DFT results

* AlGaS2 (Cm): PET-OMAD-S+D3(BJ) (machine-learned potential) Voigt–Reuss–Hill shear modulus 23.40 GPa, Young's modulus (Voigt–Reuss–Hill average) 59.12 GPa, Poisson's ratio (Hill) 0.263
* TiIn7 (Fm-3m): hybrid DFT (HSE06) (remark: without LO-TO splitting) highest Γ-point phonon frequency 140 cm^-1
* Nd2AlNO3 (I4mm): hybrid DFT (HSE06) largest local spin magnetic moment μ_spin 2.836 μ_B
* Cu6AlSn (P-6m2): SevenNet-l3i5 (machine-learned potential) elastic constant C44 28.93 GPa, Poisson's ratio (Hill) 0.392, v_L (polycrystal) 4.411 km/s, polycrystalline transverse sound velocity 1.862 km/s, θ_D from the mean sound velocity 263.7 K
* Gd2Rh3Al (R-3m), at 2.5 GPa: rVV10+U average volume per atom 18.3 Å^3/atom
* Mg2Zn5S5Se2 (Cm): DFT (PBEsol) harmonic mean of the directional hole effective masses 0.421 m_e, median energy of optical transitions 5.925 eV
* Sc4RhAg3 (P4/mmm): PET-OMAD-S (machine-learned potential) Voigt–Reuss–Hill shear modulus 33.00 GPa, Young's modulus (Voigt–Reuss–Hill average) 88.77 GPa, elastic constant C11 120.3 GPa, elastic constant C12 84.62 GPa, elastic constant C13 83.40 GPa, elastic constant C33 116.6 GPa
* Sb4SSeTe4, sheet, uniaxial strain ε_xx = +2%, x ∥ shortest lattice vector: DFT (PBEsol) harmonic mean of the directional hole effective masses 0.291 m_e, ΔE vs. the undeformed cell 2.028 meV atom⁻¹, in-plane uniaxial stress (+ tensile, − compressive) 1.100 N/m